uncovered (111) face of copper, surface Cu atom (bonded to 9 Cu, and to N of the adsorbate; 0.1 Å above the adsorbate-free surface's top heavy atom) beside intact adsorbed 1,2,4-triazole, areal coverage of 1.14 per square nanometer; r2SCAN on r2SCAN+rVV10 geometries; initial-state Bader charge of Cu (no core hole): 0.18 e; Bader charge on Cu in the core-hole state, including the charge of the hole: 0.68 e